Computed values

When intermetallic BaAuGa [P213, #198] is calculated with DFT-r2SCAN, the density is 7.93 g/cm³, the energy above competing phases is -42 meV/atom, the cohesive energy is 3.50 eV/atom and the states at Fermi level is 0.23 per eV per atom. We ran r2SCAN+rVV10 on LiH6AsO6 [Pc] and found that its density is 3.10 g/cm³, its energy above competing phases is -6 meV/atom and its cohesive energy is 3.88 eV/atom. We ran DFT-PBE on the lutetium vanadium germanide LuVGe [I4/mmm, #139] and found that its density is 8.85 g/cm³, its energy above competing phases is 69 meV/atom, its cohesive energy is 4.94 eV/atom and its states at Fermi level is 0.94 per eV per atom. When Cs2TlI3 [P-3m1] is calculated with DFT-PBE, the density is 4.28 g/cm³, the energy above competing phases is 9 meV/atom and the cohesive energy is 2.50 eV/atom. We ran DFT-r2SCAN on WOs5B2 [P-6m2] and found that its density is 19.33 g/cm³, its energy above competing phases is 68 meV/atom, its cohesive energy is 7.71 eV/atom and its states at Fermi level is 0.63 per eV per atom. We ran DFT-r2SCAN on Ge1 Li2 O6 Te1 [P-31c, #163] and found that its density is 4.93 g/cm³ and its cohesive energy is 4.37 eV/atom. We ran DFT-r2SCAN on the potassium iron oxide K6Fe2O5 [Cm, #8] and found that its density is 2.75 g/cm³ and its cohesive energy is 3.66 eV/atom. When the cesium manganese chloride Cs2Mn3Cl8 [C2/m, #12] is calculated with r2SCAN+U+rVV10, the density is 3.03 g/cm³ and the energy above competing phases is 65 meV/atom.